rhombohedral Pb₆Cr₂O₉ (No. 155) | r2SCAN | volume: 16.8 Å³ per atom